A neutral Te vacancy (VTe) (site 3 of 5) in a sheet of ordered BiSbS$_{0.5}$Te$_{2.5}$ (20-atom cell) was studied in r²SCAN, where its height between the outermost atoms equals 7.455 Å, its mean outward shift of the defect site's first shell of neighbours equals -0.098 Å and its largest shift of a host atom equals 0.289 Å.
Within r2SCAN-L, ordered YSc$_{1.5}$In$_{0.5}$N$_3$ (No. 25) is found to have a calculated widest gap near the Fermi level of 0.712 eV and a calculated gap between filled and empty levels of 0.712 eV.
Within PET-OMAD-S (machine-learned potential), ZrSnS$_4$ (No. 4) is found to have a lowest optical phonon at the zone centre (negative if imaginary) of 69.72 cm⁻¹.
Y$_2$NiPdSi (No. 8) was studied in HSE, where its density of states within about 0.4 eV of the Fermi level equals 0.469 states/eV per atom.
The (11-20) surface of Ca2LaZn2Ga2 (R-3m) (11.1 Å film) was studied in MACE-MPA-0 (machine-learned potential), where its surface energy equals 0.8 J/m2.
A (110) slab of BaSr$_4$Ca (No. 123) (13.3 Å film) was studied in HSEsol (remark: doubtful: it includes the strain energy of another functional's geometry), where its surface energy equals 0.4 J/m2.
Within r²SCAN, ScZrCoZn (No. 216) is found to have a density of states within about 0.4 eV of the Fermi level of 0.702 states/eV per atom.
CsYLuBr$_7$ (No. 38) was studied in LAK (remark: doubtful), where its hole mass (harmonic mean over directions) equals 3.332 m_e.